r2SCAN gives TlVWO6 [Ima2] a total magnetic moment per atom of 0.00 μB/atom.

PBE gives LiCr2VO6 [R3] a total magnetic moment per atom of 0.00 μB/atom.

r2SCAN gives Gd2UO4Se [R-3m] a total magnetic moment per atom of 1.50 μB/atom.

PBE predicts that Lu2RhAuSb2 [I-42d, #122] has a total magnetic moment per atom of 0.00 μB/atom.

r2SCAN gives RbBaHfTaO6 [F-43m, #216] a total magnetic moment per atom of 0.00 μB/atom.

r²SCANh predicts that Ba2BiO3I [R3, #146] has a total magnetic moment per atom of 0.00 μB/atom.

r2SCAN gives ferric phosphate [Pna21, #33] a total magnetic moment per atom of 0.00 μB/atom.

r2SCAN predicts that Ta3Os2Si3 [Cmcm, #63] has a total magnetic moment per atom of 0.00 μB/atom.

r2SCAN predicts that AlSnF6 [R-3, #148] has a total magnetic moment per atom of 0.00 μB/atom.

PBE gives Ta3PtB4 [P-6m2, #187] a total magnetic moment per atom of 0.00 μB/atom.

r²SCAN+U+rVV10 gives Mg3NiO4 [P4/mmm, #123] a total magnetic moment per atom of 0.00 μB/atom.

PBE gives Be2ScF7 [Cmmm, #65] a total magnetic moment per atom of 0.00 μB/atom.

r2SCAN gives Sr5P2Cl4 [P2/m, #10] a total magnetic moment per atom of 0.00 μB/atom.

r2SCAN predicts that GdPt2B2C [I4/mmm, #139] has a total magnetic moment per atom of 0.00 μB/atom.

PBE predicts that CsCl-type CsF [Pm-3m] has a total magnetic moment per atom of 0.00 μB/atom.

r2SCAN predicts that Ba3TaSb2As3 [P63/mcm] has a total magnetic moment per atom of 0.00 μB/atom.

r2SCAN predicts that CrIrO4 [Pmmm, #47] has a total magnetic moment per atom of 0.27 μB/atom.

r2SCAN gives Cs2CoVCl6 [P-3m1, #164] a total magnetic moment per atom of 0.00 μB/atom.

rev-vdW-DF2 predicts that TlBiSeI2 [P21/m, #11] has a total magnetic moment per atom of 0.00 μB/atom.

r²SCAN+rVV10 gives Si(BO3)F [R3, #146] a total magnetic moment per atom of 0.00 μB/atom.

r2SCAN gives tellurite (tellurium dioxide) a total magnetic moment per atom of 0.00 μB/atom.

r2SCAN predicts that LiReO4 [P3121] has a total magnetic moment per atom of 0.00 μB/atom.

r2SCAN predicts that CoNi4B5 [Cmcm, #63] has a total magnetic moment per atom of 0.00 μB/atom.

r²SCAN+U gives Sr3FeO5 [P-1] a total magnetic moment per atom of 0.00 μB/atom.

r2SCAN gives indium(III) sulfide [C2/m, #12] a total magnetic moment per atom of 0.00 μB/atom.

r2SCAN predicts that InRhO2(OH)2 [R3m, #160] has a total magnetic moment per atom of 0.00 μB/atom.

PBE gives Mg2Ni3Si Laves phase a total magnetic moment per atom of 0.00 μB/atom.

r²SCAN+rVV10 predicts that TlBeF3 [P-62m, #189] has a total magnetic moment per atom of 0.00 μB/atom.

r²SCAN+U predicts that KCrTi2O6 [P2/m, #10] (remark: the magnetic order is undecided) has a total magnetic moment per atom of 0.00 μB/atom.

r2SCAN predicts that Mg3Ru5PdSn3 [Imm2, #44] has a total magnetic moment per atom of 0.00 μB/atom.

PBE gives BaRh2B2 [I4/mmm, #139] a total magnetic moment per atom of 0.00 μB/atom.

r2SCAN gives ThNiC [P42/mmc] a total magnetic moment per atom of 0.00 μB/atom.